{"compound": "Hg1 S1 Se4 Zn4", "space_group": "R3m", "method": "r2SCAN", "E_f [eV/atom]": -0.7}
{"compound": "Ti2Zn2Sn", "space_group": "Cmmm", "method": "r2SCAN", "E_f [eV/atom]": -0.3}
{"compound": "Hf1 Pd1 Zn1 Zr1", "space_group": "P4mm", "method": "PBEsol", "E_f [eV/atom]": -0.4}
{"compound": "Mg1 Mn3 O1 Te3", "space_group": "C2", "method": "r2SCAN", "E_f [eV/atom]": -0.9}
{"compound": "MgCdSc8Zr2", "space_group": "I4/mmm", "method": "r2SCAN", "E_f [eV/atom]": 0.0}
{"compound": "N3 Nb2 Ta1", "space_group": "P-62c", "method": "OFR2", "E_f [eV/atom]": -1.4}
{"compound": "gadolinium oxychloride (GdOCl)", "space_group": "P4/nmm", "method": "HSE06", "E_f [eV/atom]": -2.5, "observed": "formation enthalpy = -983.7 kJ/mol (tetragonal, 298 K)"}
{"compound": "As1 Cs1 K1 Mg2 Sb1", "space_group": "Imm2", "method": "PET-OMat-S+D3(BJ) (machine-learned potential)", "E_f [eV/atom]": -0.6}
{"compound": "Bi1 Ti1 Zr1", "space_group": "I4/mmm", "method": "PBEsol", "E_f [eV/atom]": -0.2}
{"compound": "Sc3Cu2Zn3", "space_group": "P-62m", "method": "r²SCAN+SOC", "E_f [eV/atom]": -0.3}
{"compound": "Ba2 H1 N2", "space_group": "C2/c", "method": "r2SCAN", "E_f [eV/atom]": -0.7}
{"compound": "TiTaAl4", "space_group": "Amm2", "method": "HSE06", "E_f [eV/atom]": -0.4}
{"compound": "Ir7 Zn1", "space_group": "Fm-3m", "method": "HSE06", "E_f [eV/atom]": -0.1}
{"compound": "In4 Li5", "space_group": "P-3m1", "method": "PBEsol", "E_f [eV/atom]": -0.3}
{"compound": "LiTiPtGa", "space_group": "F-43m", "method": "LDA", "E_f [eV/atom]": -0.8}
{"compound": "O1 Sr1 Te1 Zn1", "space_group": "P63mc", "method": "HSE06", "E_f [eV/atom]": -1.7}
{"compound": "Mo3 Sn2 V6 Zn1", "space_group": "Immm", "method": "MACE-MPA-0 (machine-learned potential)", "E_f [eV/atom]": 0.0}
{"compound": "YIrH6", "space_group": "R-3m", "method": "vdW-DF2", "E_f [eV/atom]": -0.4}
{"compound": "Al1 Bi1 Te1 Zn1", "space_group": "R3m", "method": "HSE06", "E_f [eV/atom]": -0.3}
{"compound": "Al4 Ba1 Zn3", "space_group": "P4/mmm", "method": "PBEsol", "E_f [eV/atom]": -0.2}
{"compound": "Al3 As2 Cu1 Se2", "space_group": "P-4m2", "method": "PBEsol", "E_f [eV/atom]": -0.5}
{"compound": "Li1 Mg3 O4 Rb1", "space_group": "Cm", "method": "SevenNet-0+D3(BJ) (machine-learned potential)", "E_f [eV/atom]": -2.3}
{"compound": "Sr2AgSi", "space_group": "Amm2", "method": "LAK", "remark": "doubtful: it includes the strain energy of another functional's geometry", "E_f [eV/atom]": -0.2}
{"compound": "ZrZn2Ga", "space_group": "P4/mmm", "method": "PBEsol", "E_f [eV/atom]": -0.5}